With r2SCAN+rVV10 with HSE06 band edges, we obtain for a film of K3P(10-10) on trigonal Pr2O3(0001) (remark: 4f levels left out) a valence band offset Ev(K3P) − Ev(Pr2O3) of 2.70 eV and a conduction band offset Ec(K3P) − Ec(Pr2O3) of -1.62 eV.
With r2SCAN+rVV10 with HSE06 band edges, we obtain for a film of Bi2O3(10-1) on SrTiO3(100) a valence band offset Ev(Bi2O3) − Ev(SrTiO3) of 0.619 eV and a conduction band offset Ec(Bi2O3) − Ec(SrTiO3) of 0.344 eV.
With r2SCAN+rVV10 with HSE06 band edges, we obtain for a film of BaF2(110) on CuGaS2(110) a valence band offset Ev(BaF2) − Ev(CuGaS2) of -4.03 eV and a conduction band offset Ec(BaF2) − Ec(CuGaS2) of 2.62 eV.
Calculations on Cr(110) on LaAlO3(11−20) (rhombohedral perovskite structure) with r2SCAN+rVV10 (remark: this method failed a lab check: a work of adhesion's change between two substrates) yield a work of separation W_sep of 1.89 J m⁻², a min(W_sep, 2γ_metal) of 1.89 J m⁻² and an angle of contact of 113 deg.
With r2SCAN+rVV10, we obtain for Pm-3m ZrRu(110) on Pmc21 AlGaN2(100) [wurtzite (11-20)], fit 4 (remark: this method failed a lab check: work of separation) a work of separation W_sep of 2.85 J m⁻².
Calculations on a vertical WS2/PdSe2 heterostructure of monolayers with r2SCAN+rVV10 yield an interlayer binding energy of 15.6 meV/Å^2, an interlayer spacing of 3.33 Å and an interfacial dipole of 0.0280 eV.
With r2SCAN+rVV10 with HSE06 band edges, we obtain for a film of Ba3P2O8(0001) on Ba3V2O8(0001) a valence band offset Ev(Ba3P2O8) − Ev(Ba3V2O8) of -0.00121 eV and a conduction band offset Ec(Ba3P2O8) − Ec(Ba3V2O8) of 1.72 eV.
Calculations on trigonal Al2CuSiBS7 (#144) with HSE06 yield a theoretical band gap Eg of 2.73 eV.
With r2SCAN+rVV10 with HSE06 band edges, we obtain for a film of PbF2(110) on cubic CdSe(110) a valence band offset Ev(PbF2) − Ev(CdSe) of -1.88 eV and a conduction band offset Ec(PbF2) − Ec(CdSe) of 2.16 eV.
Calculations on a film of Pt(100) on TiRu(100), lattice match 2 with r2SCAN+rVV10 yield a work of separation W_sep of 6.06 J m⁻², a shortest interatomic distance across the interface of 2.47 Å and a Φ(Pt) − Φ(TiRu) of 1.78 eV.
Calculations on the Pt3Ta–ZrO2 interface with r²SCAN (remark: a learned potential made the glass; this method failed a lab check: effective work function on HfO₂) yield an effective work function of 4.58 eV.
With HSE06 + SOC, we obtain for In0.625Ga0.375As/In0.4375Al0.3125Ga0.25As0.3125P0.6875 on InP(001) a conduction band offset Ec(In0.4375Al0.3125Ga0.25As0.3125P0.6875) − Ec(In0.625Ga0.375As) of 0.704 eV, a valence band offset Ev(In0.625Ga0.375As) − Ev(In0.4375Al0.3125Ga0.25As0.3125P0.6875) of 0.321 eV, a theoretical energy gap of In0.625Ga0.375As of 0.536 eV and a theoretical energy gap of In0.4375Al0.3125Ga0.25As0.3125P0.6875 of 1.56 eV.
Calculations on a film of Ti2GaC(0001) on CaSb2O6(10-11) with r2SCAN+rVV10 (remark: this method failed a lab check: work of separation) yield a work of separation W_sep of 5.11 J m⁻².
With r2SCAN+rVV10, we obtain for P63/mmc V2AlC(0001) on P42/mnm ZnF2(100), fit 2 a shortest interatomic distance across the interface of 2.04 Å and an interfacial dipole of -0.959 eV.
Calculations on P42/mnm MnF2(100) on Pm-3m SrTiO3(110) with r2SCAN+rVV10 with HSE06 band edges yield a valence band offset Ev(MnF2) − Ev(SrTiO3) of 0.126 eV and a conduction band offset Ec(MnF2) − Ec(SrTiO3) of 1.61 eV.
With r2SCAN+rVV10 with HSE06 band edges, we obtain for a vertical PtSeTe/PtSSe heterostructure of monolayers a conduction band offset Ec(PtSeTe) − Ec(PtSSe) of 0.0803 eV.
With r2SCAN+rVV10, we obtain for the Ta(110)–La2O3(0001) interface an interfacial separation of 1.50 Å.
Calculations on monoclinic Ta3N (#15) with r²SCAN yield a Wad on MgO(001) (r2SCAN) of 1.21 J m⁻² and a r2SCAN ratio of work of adhesion on MgO(001) to work of cohesion of 0.22.
With r2SCAN+rVV10, we obtain for a film of ScCl3(0001) on CaTe(100) a work of separation W_sep of 0.194 J m⁻², a shortest interatomic distance across the interface of 3.77 Å and an interfacial dipole of -0.0464 eV.
With r2SCAN+rVV10, we obtain for a film of ZrAl3(001) on BaSnO3(110), lattice match 2 a shortest interatomic distance across the interface of 1.93 Å and an interfacial dipole of -0.514 eV.
With r2SCAN+rVV10, we obtain for Pm-3m BaSnO3(100) on F-43m CuI(100), fit 2 a work of separation W_sep of 0.834 J m⁻², a shortest interatomic distance across the interface of 1.87 Å and an interfacial dipole of -0.232 eV.
With r2SCAN+rVV10 with HSE06 band edges, we obtain for P63/mmc NbSe2(0001) on P21/m V2O5(001) (remark: this method failed a lab check: a barrier's change between two metals on one substrate) a Schottky barrier Φn of 0.400 eV and a Schottky barrier Φp of 2.43 eV.
Calculations on a film of Ca2Sn(001) on SrO(100) with r2SCAN+rVV10 yield a work of separation W_sep of 0.628 J m⁻², a shortest interatomic distance across the interface of 2.36 Å and an interfacial dipole of 2.18 eV.
Calculations on the W(110)–NaTaO3(120) interface with r2SCAN+rVV10 (remark: this method failed a lab check: a work of adhesion's change between two substrates) yield a work of separation W_sep of 1.64 J m⁻², a min(W_sep, 2γ_metal) of 1.64 J m⁻² and an angle of contact of 125 deg.